Relaxed structures from a DFT study of Y(MeCp)3 adsorbed on hydroxylated α-Al2O3(0001), with 15.3 bridging OH per nm²

They can include metastable forms and reference structures, such as a clean host or a free molecule. Learned potentials proposed many of the starting structures, and made any amorphous part.

A slab (Al49C18H42O84Y), relaxed in r2SCAN+rVV10 with the first 35 atoms held:
194
Lattice="12.5758 0 0 -6.2879 10.891 0 0 0 31" pbc="T T F"
Al 0.001 0 5
Al 8.085 1.556 5
Al 3.594 3.112 5
Al -0.897 4.668 5
Al 7.187 6.224 5
Al 2.696 7.78 5
Al -1.796 9.335 5
O 11.002 0.59 5.137
O 1.299 1.069 5.137
O 3.871 1.453 5.137
O 6.511 2.146 5.137
O 9.383 2.625 5.137
O -0.621 3.009 5.137
O 2.019 3.702 5.137
O 4.892 4.181 5.137
O 7.464 4.565 5.137
O -2.472 5.258 5.137
O 0.401 5.737 5.137
O 2.972 6.121 5.137
O 5.612 6.814 5.137
O -4.091 7.293 5.137
O -1.519 7.677 5.137
O 1.121 8.369 5.137
O 3.994 8.848 5.137
O 6.565 9.233 5.137
O -3.37 9.925 5.137
O -0.498 10.404 5.137
O 2.074 10.789 5.137
Al 5.391 1.038 6.002
Al 0.899 2.594 6.002
Al 8.984 4.149 6.002
Al 4.492 5.705 6.002
Al 0.001 7.261 6.002
Al -4.49 8.817 6.002
Al 3.594 10.373 6.002
Al 2.695 0.52 6.281
Al 10.78 2.075 6.282
Al 6.289 3.631 6.281
Al 1.797 5.187 6.281
Al -2.694 6.742 6.28
Al 5.39 8.299 6.281
Al 0.899 9.855 6.281
O 4.275 0.066 7.279
O 6.789 0.56 7.278
O 9.597 0.933 7.279
O -0.216 1.622 7.281
O 2.297 2.115 7.278
O 5.106 2.489 7.28
O 7.868 3.177 7.282
O 10.381 3.671 7.279
O 0.615 4.045 7.279
O 3.377 4.732 7.281
O 5.891 5.226 7.279
O 8.7 5.6 7.279
O -1.115 6.288 7.281
O 1.399 6.783 7.279
O 4.208 7.156 7.279
O 6.969 7.845 7.279
O -3.092 8.339 7.276
O -0.283 8.712 7.277
O 2.477 9.4 7.282
O 4.991 9.894 7.278
O -4.776 10.268 7.279
Al 7.188 6.223 8.148
Al -1.796 9.335 8.144
Al 8.086 1.554 8.154
Al 3.594 3.11 8.153
Al -0.897 4.665 8.152
Al 2.697 7.778 8.152
Al -6.289 10.89 8.152
Al 5.387 1.04 8.612
Al 0.895 2.593 8.613
Al 8.98 4.148 8.613
Al 4.489 5.704 8.612
Al -0.002 7.261 8.61
Al -4.496 8.82 8.61
Al 3.59 10.374 8.613
O 8.359 0.121 9.465
O 11.184 0.479 9.467
O 1.111 0.963 9.466
O 3.867 1.676 9.466
O 6.694 2.032 9.472
O 9.196 2.52 9.469
O -0.624 3.235 9.464
O 2.203 3.589 9.468
O 4.706 4.075 9.468
O 7.463 4.789 9.466
O -2.292 5.146 9.474
O 0.213 5.633 9.467
O 2.971 6.343 9.464
O 5.794 6.702 9.467
O 8.297 7.188 9.46
O -1.521 7.901 9.458
O 1.301 8.253 9.474
O 3.805 8.742 9.466
O 6.561 9.455 9.463
O -3.187 9.816 9.463
O -0.681 10.3 9.463
Al 2.692 0.518 10.392
Al 10.78 2.074 10.392
Al 6.29 3.629 10.39
Al 1.798 5.183 10.382
Al -2.696 6.743 10.382
Al 5.388 8.298 10.391
Al 0.902 9.853 10.389
Al 12.551 0.02 10.724
Al 8.063 1.576 10.729
Al 3.572 3.128 10.725
Al -0.919 4.689 10.725
Al 7.16 6.244 10.715
Al 2.674 7.797 10.723
Al -1.815 9.356 10.704
O 6.945 0.438 11.623
H 4.822 0.608 11.644
O 9.604 1.103 11.571
O -0.425 1.542 11.625
O 2.442 2 11.607
O 5.114 2.651 11.569
O 7.659 3.098 11.631
O -2.044 3.559 11.612
O 0.623 4.212 11.566
O 3.173 4.652 11.63
O 6.039 5.112 11.611
H 3.932 5.26 11.65
O 8.696 5.787 11.586
O -1.318 6.219 11.624
O 1.561 6.658 11.624
H -0.567 6.836 11.647
O 4.214 7.324 11.572
O 6.765 7.767 11.624
O -2.951 8.229 11.585
H 7.507 8.396 11.631
O -0.286 8.884 11.576
O 2.272 9.318 11.623
O 5.137 9.779 11.608
O -4.772 10.435 11.569
O -2.213 10.876 11.62
H 0.329 2.156 11.653
H 8.415 3.708 11.667
H 3.027 9.93 11.653
H 7.365 0.146 12.437
H -1.669 3.272 12.449
H 6.438 4.827 12.436
H 2.007 6.332 12.411
H -2.583 7.957 12.429
H 9.775 1.34 12.482
H 2.797 1.724 12.455
H 5.287 2.9 12.476
H 0.791 4.461 12.474
H 8.797 6.147 12.468
H 4.371 7.592 12.478
H -0.164 9.213 12.467
H 5.51 9.514 12.452
H -4.632 10.652 12.492
H -2.478 5.102 13.572
H -2.855 9.881 13.566
H 0.968 7.887 13.666
H 8.051 7.789 13.95
C -3.186 9.487 14.519
H -0.152 10.207 14.476
C -2.263 5.162 14.629
H -0.047 4.94 14.652
C 0.752 8.169 14.689
C -4.044 8.371 14.725
C 0.179 9.395 15.111
C -0.971 5.062 15.198
H 8.318 5.399 15.578
C 9.388 5.301 15.686
Y -1.674 7.575 15.666
C 1.042 7.413 15.846
C -2.868 10.019 15.784
H 1.486 6.429 15.866
H -2.231 10.871 15.967
C -4.228 8.223 16.116
C 0.091 9.37 16.519
C -1.104 5.165 16.599
H 7.732 7.482 16.604
C -3.486 9.232 16.782
C -2.481 5.326 16.909
C 0.624 8.138 16.982
H -0.282 10.163 17.151
H -0.304 5.107 17.324
C -3.068 5.387 18.284
H 8.552 5.914 18.292
C -3.447 9.477 18.258
C 0.812 7.747 18.414
H 0.979 6.674 18.518
H -2.519 9.967 18.56
H -4.27 10.128 18.57
H 9.326 4.383 18.677
H 1.68 8.253 18.845
H -3.54 8.55 18.827
H -2.4 5.888 18.989
H -0.05 8.014 19.032

A slab (Al49C18H42O84Y), relaxed in r2SCAN+rVV10 with the first 35 atoms held:
194
Lattice="12.5758 0 0 -6.2879 10.891 0 0 0 31" pbc="T T F"
Al 0.001 0 5
Al 8.085 1.556 5
Al 3.594 3.112 5
Al -0.897 4.668 5
Al 7.187 6.224 5
Al 2.696 7.78 5
Al -1.796 9.335 5
O 11.002 0.59 5.137
O 1.299 1.069 5.137
O 3.871 1.453 5.137
O 6.511 2.146 5.137
O 9.383 2.625 5.137
O -0.621 3.009 5.137
O 2.019 3.702 5.137
O 4.892 4.181 5.137
O 7.464 4.565 5.137
O -2.472 5.258 5.137
O 0.401 5.737 5.137
O 2.972 6.121 5.137
O 5.612 6.814 5.137
O -4.091 7.293 5.137
O -1.519 7.677 5.137
O 1.121 8.369 5.137
O 3.994 8.848 5.137
O 6.565 9.233 5.137
O -3.37 9.925 5.137
O -0.498 10.404 5.137
O 2.074 10.789 5.137
Al 5.391 1.038 6.002
Al 0.899 2.594 6.002
Al 8.984 4.149 6.002
Al 4.492 5.705 6.002
Al 0.001 7.261 6.002
Al -4.49 8.817 6.002
Al 3.594 10.373 6.002
Al 2.696 0.519 6.281
Al 10.78 2.075 6.28
Al 6.288 3.631 6.281
Al 1.798 5.187 6.281
Al -2.694 6.743 6.281
Al 5.39 8.298 6.281
Al 0.898 9.854 6.281
O 4.275 0.066 7.281
O 6.789 0.559 7.277
O 9.598 0.933 7.278
O -0.216 1.621 7.28
O 2.298 2.116 7.278
O 5.106 2.489 7.278
O 7.869 3.178 7.28
O 10.382 3.671 7.278
O 0.616 4.045 7.277
O 3.377 4.733 7.281
O 5.891 5.227 7.278
O 8.7 5.6 7.28
O -1.115 6.289 7.281
O 1.399 6.783 7.279
O 4.208 7.157 7.279
O 6.97 7.845 7.281
O -3.092 8.338 7.279
O -0.284 8.712 7.28
O 2.479 9.401 7.281
O 4.992 9.894 7.277
O -4.774 10.267 7.278
Al 8.085 1.555 8.147
Al -0.895 4.667 8.149
Al -6.286 10.889 8.149
Al 3.596 3.11 8.152
Al 7.188 6.223 8.151
Al 2.695 7.778 8.152
Al -1.795 9.334 8.154
Al 5.386 1.037 8.613
Al 0.899 2.593 8.61
Al 8.98 4.151 8.611
Al 4.489 5.707 8.611
Al -0.003 7.264 8.614
Al -4.492 8.817 8.613
Al 3.59 10.373 8.611
O 8.359 0.121 9.463
O 11.185 0.475 9.467
O 1.115 0.961 9.461
O 3.868 1.678 9.465
O 6.694 2.037 9.464
O 9.199 2.52 9.464
O -0.62 3.235 9.46
O 2.202 3.591 9.469
O 4.704 4.077 9.466
O 7.462 4.789 9.464
O -2.291 5.144 9.474
O 0.215 5.633 9.465
O 2.971 6.346 9.464
O 5.796 6.702 9.468
O 8.299 7.187 9.467
O -1.522 7.899 9.467
O 1.305 8.258 9.47
O 3.808 8.746 9.468
O 6.563 9.455 9.463
O -3.187 9.812 9.469
O -0.685 10.297 9.465
Al 2.698 0.517 10.392
Al 10.783 2.073 10.378
Al 6.286 3.631 10.384
Al 1.8 5.187 10.386
Al -2.694 6.741 10.395
Al 5.391 8.297 10.387
Al 0.897 9.854 10.395
Al 12.559 0.017 10.717
Al 8.066 1.573 10.713
Al 3.57 3.131 10.724
Al -0.917 4.687 10.717
Al 7.165 6.244 10.721
Al 2.673 7.804 10.724
Al -1.819 9.355 10.727
O 6.928 0.452 11.592
O 9.605 1.1 11.568
O -0.413 1.55 11.601
O 2.44 2.002 11.607
H 0.348 2.155 11.629
O 5.112 2.66 11.572
O 7.668 3.104 11.614
O -2.033 3.548 11.618
H 8.417 3.724 11.644
O 0.62 4.216 11.576
O 3.171 4.654 11.628
O 6.035 5.113 11.606
H 3.925 5.268 11.649
O 8.7 5.772 11.585
O -1.318 6.206 11.625
O 1.55 6.668 11.613
O 4.215 7.327 11.57
O 6.764 7.766 11.627
O -2.945 8.222 11.611
H 7.519 8.378 11.65
O -0.277 8.881 11.573
O 2.271 9.324 11.631
O 5.152 9.78 11.625
O -4.769 10.438 11.571
O -2.221 10.878 11.626
H 4.821 0.601 11.653
H -0.57 6.827 11.654
H 3.018 9.945 11.654
H -1.595 3.234 12.415
H 6.421 4.833 12.439
H 1.953 6.387 12.438
H 5.581 9.47 12.427
H 7.232 0.199 12.466
H 9.748 1.359 12.479
H 2.805 1.726 12.451
H 5.25 2.916 12.484
H 0.779 4.521 12.469
H 8.829 6.08 12.484
H 4.38 7.593 12.474
H -2.58 7.958 12.459
H -0.11 9.12 12.484
H -4.611 10.684 12.482
H 11.479 0.626 13.647
H 7.362 2.163 13.582
H -2.093 5.108 13.639
H 0.126 2.908 14.276
H 2.399 10.794 14.26
H 7.916 4.929 14.431
C 7.514 1.782 14.585
C 11.628 0.993 14.653
C -2.444 5.035 14.66
C 8.22 0.604 14.941
C -0.293 2.207 14.984
C 8.78 4.968 15.08
Y 9.765 2.6 15.742
C 7.061 2.386 15.777
H 6.495 3.303 15.845
C -1.64 5.067 15.819
H -0.561 5.119 15.836
C 11.29 0.346 15.859
H 4.492 10.29 15.945
C 8.217 0.51 16.35
C -0.253 2.307 16.391
C 8.763 4.933 16.49
C 11.694 1.159 16.941
C 7.508 1.621 16.875
H 2.369 10.611 16.941
H 0.193 3.106 16.965
C -2.472 4.982 16.956
H 7.886 4.897 17.12
C 7.205 1.871 18.32
C 11.571 0.83 18.397
C -2.038 5.04 18.388
H 7.05 2.933 18.52
H -1.029 4.646 18.52
H 10.719 0.176 18.59
H 6.294 1.349 18.625
H -0.112 0.312 18.759
H -2.033 6.071 18.755
H 8.008 1.517 18.97
H 11.453 1.728 19.009
H 9.866 4.475 19.04
